r²SCAN run on monoclinic K6Ge2O7 in P21/c finished: number of electrons in occupied 3p states per K atom = 6.0, DOS-weighted average of E − E_VBM over occupied K 3p states = -12.01 eV, number of electrons in occupied 4s states per Ge atom = 0.6, DOS-weighted average of E − E_VBM over occupied Ge 4s states = -5.99 eV, number of electrons in occupied 4p states per Ge atom = 1.0, DOS-weighted average of E − E_VBM over occupied Ge 4p states = -2.85 eV
r²SCAN run on tetragonal Zn2Rh2Ge in P4/mbm finished: number of electrons in occupied 4d states per Rh atom = 8.6, centroid of the occupied Rh 4d PDOS (EF = 0) = -2.99 eV, number of electrons in occupied 3d states per Zn atom = 10, centroid of the occupied Zn 3d PDOS (EF = 0) = -7.43 eV, number of electrons in occupied 4s states per Ge atom = 1.5, centroid of the occupied Ge 4s PDOS (EF = 0) = -9.74 eV
r²SCAN run on Hf6GaAs2 in P-62m finished: number of electrons in occupied 4s states per As atom = 1.5, centroid of the occupied As 4s PDOS (EF = 0) = -12.18 eV, number of electrons in occupied 4p states per As atom = 3.7, centroid of the occupied As 4p PDOS (EF = 0) = -4.32 eV
r2SCAN+rVV10 run on rhombohedral La7TlCl12 in R-3 finished: number of electrons in occupied 5d states per La atom = 1.7, DOS-weighted average of E − E_VBM over occupied La 5d states = -3.61 eV, number of electrons in occupied 4f states per La atom = 0.2, DOS-weighted average of E − E_VBM over occupied La 4f states = -3.25 eV, number of electrons in occupied 6s states per Tl atom = 1.2, DOS-weighted average of E − E_VBM over occupied Tl 6s states = -6.96 eV
r2SCAN+rVV10 run on orthorhombic Ag2BaSbSe4 in I222 finished: number of electrons in occupied 5p states per Sb atom = 2.5, number of electrons in occupied 4p states per Se atom = 4.8, centroid of the occupied Se 4p PDOS (EF = 0) = -3.21 eV
r²SCAN run on Bi2O2(SeO4) in Ccce finished: number of electrons in occupied 6s states per Bi atom = 1.8, DOS-weighted average of E − E_VBM over occupied Bi 6s states = -7.95 eV, number of electrons in occupied 6p states per Bi atom = 1.2, DOS-weighted average of E − E_VBM over occupied Bi 6p states = -3.56 eV, number of electrons in occupied 4p states per Se atom = 1.4, DOS-weighted average of E − E_VBM over occupied Se 4p states = -5.99 eV
r2SCAN+rVV10 run on orthorhombic CdLaCsPo3 in Cmcm finished: number of electrons in occupied 5p states per Cs atom = 6.0, DOS-weighted average of E − E_VBM over occupied Cs 5p states = -8.62 eV, number of electrons in occupied 5d states per La atom = 1.9, DOS-weighted average of E − E_VBM over occupied La 5d states = -2.05 eV, number of electrons in occupied 4f states per La atom = 0.2, DOS-weighted average of E − E_VBM over occupied La 4f states = -0.81 eV
r²SCAN run on EuMnSbF in P4/nmm finished: number of electrons in occupied 5d states per Eu atom = 1.1, DOS-weighted average of E − E_VBM over occupied Eu 5d states = -5.25 eV, number of electrons in occupied 4f states per Eu atom = 6.9, DOS-weighted average of E − E_VBM over occupied Eu 4f states = -0.12 eV, number of electrons in occupied 3d states per Mn atom = 5.5, DOS-weighted average of E − E_VBM over occupied Mn 3d states = -3.73 eV
r²SCAN run on tetragonal PtRhTaTi in I-4m2 finished: number of electrons in occupied 3d states per Ti atom = 2.9, centroid of the occupied Ti 3d PDOS (EF = 0) = -2.22 eV, number of electrons in occupied 5d states per Ta atom = 3.9, centroid of the occupied Ta 5d PDOS (EF = 0) = -2.97 eV, number of electrons in occupied 4d states per Rh atom = 8.2, centroid of the occupied Rh 4d PDOS (EF = 0) = -3.28 eV
r²SCAN run on orthorhombic LaC6N9 in Cmcm finished: number of electrons in occupied 5d states per La atom = 1.2, DOS-weighted average of E − E_VBM over occupied La 5d states = -4.00 eV, number of electrons in occupied 4f states per La atom = 0.2, DOS-weighted average of E − E_VBM over occupied La 4f states = -2.89 eV, number of electrons in occupied 2p states per C atom = 2.1, DOS-weighted average of E − E_VBM over occupied C 2p states = -4.48 eV
r²SCAN run on tetragonal InHfRh2 in P4/mmm finished: number of electrons in occupied 4d states per Rh atom = 8.4, centroid of the occupied Rh 4d PDOS (EF = 0) = -3.07 eV, number of electrons in occupied 5d states per Hf atom = 2.8, centroid of the occupied Hf 5d PDOS (EF = 0) = -3.43 eV, number of electrons in occupied 5s states per In atom = 1.0, centroid of the occupied In 5s PDOS (EF = 0) = -7.02 eV
r2SCAN+rVV10 run on tetragonal Pd2BaGeSe4 in I-42m finished: number of electrons in occupied 5p states per Ba atom = 6.0, centroid of the occupied Ba 5p PDOS (EF = 0) = -12.99 eV, number of electrons in occupied 4d states per Pd atom = 9.2, centroid of the occupied Pd 4d PDOS (EF = 0) = -2.34 eV, number of electrons in occupied 4s states per Ge atom = 1.4, centroid of the occupied Ge 4s PDOS (EF = 0) = -9.86 eV
r²SCAN run on Eu2P3O10 in Cm finished: number of electrons in occupied 5d states per Eu atom = 0.9, centroid of the occupied Eu 5d PDOS (EF = 0) = -5.56 eV, number of electrons in occupied 4f states per Eu atom = 6.5, centroid of the occupied Eu 4f PDOS (EF = 0) = -0.71 eV, number of electrons in occupied 3p states per P atom = 1.0, centroid of the occupied P 3p PDOS (EF = 0) = -7.28 eV
r2SCAN+U run on orthorhombic MnAs3O9 in C2221 finished: number of electrons in occupied 2p states per O atom = 4.9, DOS-weighted average of E − E_VBM over occupied O 2p states = -3.03 eV
r²SCAN run on hexagonal In3Ag2RuMg3 in P-62m finished: number of electrons in occupied 4d states per Ru atom = 7.7, centroid of the occupied Ru 4d PDOS (EF = 0) = -1.77 eV, number of electrons in occupied 4d states per Ag atom = 9.8, centroid of the occupied Ag 4d PDOS (EF = 0) = -5.46 eV, number of electrons in occupied 5s states per In atom = 1.3, centroid of the occupied In 5s PDOS (EF = 0) = -5.91 eV
r2SCAN+rVV10 run on Ba2Sr4Sb3O2 in I4/mmm finished: number of electrons in occupied 2p states per O atom = 5.4, centroid of the occupied O 2p PDOS (EF = 0) = -2.15 eV
r2SCAN+rVV10 run on GaSbTe2 in R-3m finished: number of electrons in occupied 4s states per Ga atom = 1.7, centroid of the occupied Ga 4s PDOS (EF = 0) = -5.09 eV, number of electrons in occupied 4p states per Ga atom = 1.6, number of electrons in occupied 5s states per Sb atom = 1.9, centroid of the occupied Sb 5s PDOS (EF = 0) = -9.40 eV, number of electrons in occupied 5p states per Sb atom = 2.8
r²SCAN run on orthorhombic Cu3AgS2 in Ibam finished: number of electrons in occupied 4d states per Ag atom = 9.9, DOS-weighted average of E − E_VBM over occupied Ag 4d states = -3.75 eV, number of electrons in occupied 3d states per Cu atom = 9.7, DOS-weighted average of E − E_VBM over occupied Cu 3d states = -1.90 eV, number of electrons in occupied 3p states per S atom = 5.0, DOS-weighted average of E − E_VBM over occupied S 3p states = -4.03 eV
r²SCAN run on Sc4TiCu5 in P4/mmm finished: number of electrons in occupied 3d states per Sc atom = 2.0, centroid of the occupied Sc 3d PDOS (EF = 0) = -1.91 eV, number of electrons in occupied 3d states per Ti atom = 3.0, centroid of the occupied Ti 3d PDOS (EF = 0) = -1.56 eV, number of electrons in occupied 3d states per Cu atom = 9.7, centroid of the occupied Cu 3d PDOS (EF = 0) = -3.38 eV
r²SCAN run on K2C3O5N4 in P21/c finished: number of electrons in occupied 2p states per N atom = 2.6, DOS-weighted average of E − E_VBM over occupied N 2p states = -5.73 eV
r²SCAN run on KNaPrTaO5 in P4/nmm finished: number of electrons in occupied 3p states per K atom = 6.0, DOS-weighted average of E − E_VBM over occupied K 3p states = -12.67 eV, number of electrons in occupied 5d states per Pr atom = 1.2, DOS-weighted average of E − E_VBM over occupied Pr 5d states = -2.57 eV, number of electrons in occupied 5d states per Ta atom = 2.5, DOS-weighted average of E − E_VBM over occupied Ta 5d states = -3.27 eV
r2SCAN+rVV10 run on triclinic C20H15FN2O2 in P-1 finished: number of electrons in occupied 2p states per N atom = 3.4, DOS-weighted average of E − E_VBM over occupied N 2p states = -4.16 eV, number of electrons in occupied 2p states per F atom = 5.2, DOS-weighted average of E − E_VBM over occupied F 2p states = -6.52 eV
r²SCAN run on orthorhombic Ga2Cu5Ni in Pbam finished: number of electrons in occupied 3d states per Ni atom = 8.9, centroid of the occupied Ni 3d PDOS (EF = 0) = -1.85 eV, number of electrons in occupied 3d states per Cu atom = 9.7, centroid of the occupied Cu 3d PDOS (EF = 0) = -3.44 eV, number of electrons in occupied 4s states per Ga atom = 1.3, centroid of the occupied Ga 4s PDOS (EF = 0) = -7.30 eV
r2SCAN+rVV10 run on BaPdZnSb2 in P4/nmm finished: number of electrons in occupied 5s states per Sb atom = 1.7, centroid of the occupied Sb 5s PDOS (EF = 0) = -9.76 eV, number of electrons in occupied 5p states per Sb atom = 4.1, centroid of the occupied Sb 5p PDOS (EF = 0) = -3.25 eV
r²SCAN run on triclinic In4Ba in P-1 finished: number of electrons in occupied 5p states per Ba atom = 5.9, centroid of the occupied Ba 5p PDOS (EF = 0) = -14.14 eV, number of electrons in occupied 5s states per In atom = 1.2, centroid of the occupied In 5s PDOS (EF = 0) = -5.53 eV, number of electrons in occupied 5p states per In atom = 2.2, centroid of the occupied In 5p PDOS (EF = 0) = -2.76 eV
r²SCAN run on orthorhombic CuLaSrGe3 in Fmmm finished: number of electrons in occupied 5d states per La atom = 2.2, centroid of the occupied La 5d PDOS (EF = 0) = -2.34 eV, number of electrons in occupied 4f states per La atom = 0.2, centroid of the occupied La 4f PDOS (EF = 0) = -1.82 eV, number of electrons in occupied 3d states per Cu atom = 9.7, centroid of the occupied Cu 3d PDOS (EF = 0) = -3.53 eV
r²SCAN run on monoclinic GaAg3Pd6 in P21/m finished: number of electrons in occupied 4d states per Pd atom = 9.4, centroid of the occupied Pd 4d PDOS (EF = 0) = -2.33 eV, number of electrons in occupied 4d states per Ag atom = 9.8, centroid of the occupied Ag 4d PDOS (EF = 0) = -4.24 eV, number of electrons in occupied 4s states per Ga atom = 1.1, centroid of the occupied Ga 4s PDOS (EF = 0) = -6.98 eV
r²SCAN run on monoclinic HfCrKS4 in P2/m finished: number of electrons in occupied 3p states per K atom = 6.0, DOS-weighted average of E − E_VBM over occupied K 3p states = -13.66 eV, number of electrons in occupied 3d states per Cr atom = 4.7, DOS-weighted average of E − E_VBM over occupied Cr 3d states = -2.00 eV, number of electrons in occupied 5d states per Hf atom = 2.6, number of electrons in occupied 3p states per S atom = 4.8
r2SCAN+U run on triclinic NiCu2Ba2F12 in P-1 finished: number of electrons in occupied 5p states per Ba atom = 6.0, DOS-weighted average of E − E_VBM over occupied Ba 5p states = -9.73 eV, number of electrons in occupied 3d states per Cu atom = 8.7, DOS-weighted average of E − E_VBM over occupied Cu 3d states = -5.72 eV, number of electrons in occupied 3d states per Ni atom = 8.1, DOS-weighted average of E − E_VBM over occupied Ni 3d states = -1.96 eV
r²SCAN run on monoclinic Bi2Rh3Te2 in P21/c finished: number of electrons in occupied 4d states per Rh atom = 8.4, centroid of the occupied Rh 4d PDOS (EF = 0) = -2.63 eV, number of electrons in occupied 6s states per Bi atom = 1.8, centroid of the occupied Bi 6s PDOS (EF = 0) = -11.26 eV, number of electrons in occupied 6p states per Bi atom = 3.0, centroid of the occupied Bi 6p PDOS (EF = 0) = -3.31 eV
r²SCAN run on tetragonal NiFe2Mo in P4/mmm finished: number of electrons in occupied 4d states per Mo atom = 5.4, centroid of the occupied Mo 4d PDOS (EF = 0) = -3.59 eV, number of electrons in occupied 3d states per Fe atom = 6.8, centroid of the occupied Fe 3d PDOS (EF = 0) = -2.66 eV, number of electrons in occupied 3d states per Ni atom = 8.8, centroid of the occupied Ni 3d PDOS (EF = 0) = -2.66 eV
r2SCAN+U run on tetragonal WUK2O6 in I4/mmm finished: number of electrons in occupied 3p states per K atom = 6.0, DOS-weighted average of E − E_VBM over occupied K 3p states = -13.31 eV, number of electrons in occupied 6d states per U atom = 1.6, DOS-weighted average of E − E_VBM over occupied U 6d states = -4.63 eV, number of electrons in occupied 5f states per U atom = 2.6, DOS-weighted average of E − E_VBM over occupied U 5f states = -2.33 eV